Simulation summary

compound & space group & system & observed & functional & remark & result \\
\hline
monoclinic GdIn7Se19S & #4 & - & - & r2SCAN+rVV10 & - & shear modulus of elasticity 7 GPa; Young's modulus E 19 GPa \\
monoclinic Ba2LaYPd4 & #6 & - & - & DFT (r2SCAN) & - & E_form -0.71 eV/atom \\
trigonal Sr3TeS2 & #164 & - & - & hybrid DFT (HSE06) & - & computed band gap 2.33 eV \\
HfTaC2 & Fd-3m & (100) surface & - & DFT (r2SCAN) & - & E_vac − E_F 3.40 eV \\
hexagonal ScS & #194 & - & ScS (Fm-3m): density = 3.66 g/cm³ (x-ray) & DFT-PBEsol & - & density 3.68 g/cc; formation energy ΔE_cp relative to the most competing phases 66 meV/atom; density of states at the Fermi level 0.61 per eV per atom \\
tetragonal Zr3Ge & #82 & - & - & DFT (r2SCAN) & - & E_form -0.58 eV/atom \\
trigonal Cs8MnSn8I7O48 & #149 & - & - & r2SCANh & the magnetic order is undecided & largest site-resolved magnetic moment 2.52 μ_B; volume magnetization μ_0M 0.00 T \\
monoclinic GeSi17C18 & #6 & - & - & HSE06+D3 & - & computed band gap 3.10 eV \\
cubic ScCoRhIn & #216 & - & - & DFT (r2SCAN) & - & computed band gap 0.00 eV \\
(0001) rhombohedral Ta12Nb12In7C12 surface & #160 & - & - & RPBE & - & RPBE E_ad(CO) -1.97 eV \\
(112) tetragonal LaRuPtSi2 surface & #129 & - & - & DFT (r2SCAN) & - & E_vac − E_F 3.92 eV \\
(110) tetragonal TaGaAl2 surface & #119 & - & - & DFT (r2SCAN) & - & E_surf 1.79 J m-2 \\
K2BiSbTe4 & R-3m & neutral Sb vacancy & - & DFT (r2SCAN) & - & change in net magnetic moment per vacancy 1 μ_B \\
trigonal Sb8O11 & #156 & - & - & G₀W₀@r2SCAN (with r2SCAN's spin-orbit coupling added) & - & computed lowest direct energy gap at the G0W0 level including spin–orbit interaction 3.14 eV; lowest direct bandgap relative to the fundamental bandgap (one-shot GW with spin-orbit interaction) 0.28 eV \\
rhombohedral Ti3V2Ru2 & #166 & - & - & DFT (r2SCAN) & - & E_form -0.50 eV/atom \\
monoclinic Sc2Ta3C5 & #12 & - & - & DFT (r2SCAN) & - & total magnetic moment per atom 0.00 μB/atom \\